1. α-cristobalite SiO2(101) with 4.9 Si-CH3 per nm², etch step (*O)3Si(CH3) + HF(g) + NH3(g) → (*O)2SiF(CH3) + *OH + NH3(g) (HF breaking the Si-O back bond, with NH3 as the proton's relay), 1.63 nm² cell: HSE06-D3(BJ)//r2SCAN+rVV10 with a CCSD(T) cluster correction (remark: not checked against measurements; a better way to the gas may need less) desorption energy of the gas-phase product 0.13 eV